Simulation summary

Within BLYP, a (001)-oriented monoclinic intermetallic Ca2Ir2GaAl surface [#15] (6.2 Å film) is found to have a calculated energy gap of 0.00 eV.

CdAl4As4Se [Cm] was studied in hybrid DFT (HSE06), where its direction-averaged hole mass m_h (harmonic mean) equals 0.312 m₀ and its 50th-percentile optical transition energy equals 5.153 eV.

Within optB88-vdW, hexagonal intermetallic Sc3Rh2In3 [#189] is found to have an average DOS within approximately ±0.4 eV of the Fermi level of 0.639 states/eV per atom.

a (11-20)-oriented rhombohedral In4GaAs3Sb2 surface [#160] (8.7 Å film) was studied in HSE12+SOC (remark: doubtful: it includes the strain energy of another functional's geometry), where its surface formation energy equals 0.42 J m-2.

monoclinic Na2H2Cl3F [#6] was studied in hybrid DFT (HSE06), where its crystal density equals 1.814 g/cm³, its average distance from each atom to its closest neighbor equals 1.727 angstrom, its mean shortest distance from F to any other atom equals 0.990 angstrom and its mean shortest distance from Cl to any other atom equals 1.649 angstrom.

Within r2SCAN+D3(BJ), a (10-11)-oriented trigonal intermetallic Ba2Ca7 surface [#162] (10.1 Å film) (remark: doubtful: it includes the strain energy of another functional's geometry) is found to have a surface formation energy of 0.53 J m-2.

trigonal intermetallic BaCaIrZn6 [#156] was studied in r2SCAN+SOC, where its formation energy per atom equals -0.21 eV per atom.

Pd substituting for Nb in 2H-NbS2 [P63/mmc] (1 in 8) was studied in SCAN (remark: doubtful: the cells may differ in a second way, such as a distortion that only some of them made, so their differences needn't come from the stated change), where its average DOS within approximately ±0.4 eV of the Fermi level equals 0.458 states/eV per atom.

Within MS-B86bl, tetragonal intermetallic V5RuFe4 [#123] (remark: doubtful) is found to have an average DOS within approximately ±0.2 eV of the Fermi level of 1.019 states/eV per atom, a spin polarization near the Fermi level of 40.61 % and a maximum atom-resolved spin moment of 1.457 Bohr magnetons.

Within OFR2, a (010)-oriented monoclinic intermetallic Au2SnBi2 surface [#11] (8.6 Å film) (remark: doubtful: it includes the strain energy of another functional's geometry) is found to have a surface formation energy of 0.44 J m-2.

Within MVS, hexagonal Ti4AlC3 (titanium aluminum carbide) [#194] is found to have an average DOS within approximately ±0.4 eV of the Fermi level of 0.251 states/eV per atom.

Within hybrid DFT (HSE06), Co substituting for Ni in LaRh2NiB [P2/m] (1 in 6) is found to have an average DOS within approximately ±0.4 eV of the Fermi level of 0.107 states/eV per atom.